Simulation summary

At the DFT-PBEsol level, CsRbZrF6 [P-3m1] (-0.75% uniaxial strain along [1-100]) shows a calculated lowest direct bandgap of 6.989 eV.